Simulation summary

Crystal  Space group  System  Method  Result
Bi$_4$S$_3$SeTe$_2$  R3m  -  r²SCAN+D3(BJ)  volume 29.2 A^3/atom
Gd$_2$Rh$_6$BC  Fm$\bar{3}$m  -  PBEsol+SOC  average DOS within approximately ±0.2 eV of the Fermi level 0.554 states/eV per atom; highest spin magnetic moment among all atomic sites 6.758 μ_B; maximum magnitude of the site-projected orbital moment 0.026 μ_B
Y$_4$Fe$_4$BC$_3$  I4mm  -  r²SCAN  mass per unit volume 5.748 g/cm³; mean nearest-neighbor separation 2.226 Å; lattice parameter along the a axis 4.845 Å; length of lattice vector c 15.40 Å; mean bond length at the B site for 4-fold coordination 2.011 Å; mean bond length at the C site for 4-fold coordination 1.942 Å
BaB$_2$GeO$_6$  R$\bar{3}$  -1.5% uniaxial strain along [0001]  HSE06+BSE  E$_B$ of the lowest-lying direct exciton 0.982 eV; n$_{BSE}$(589 nm) 1.859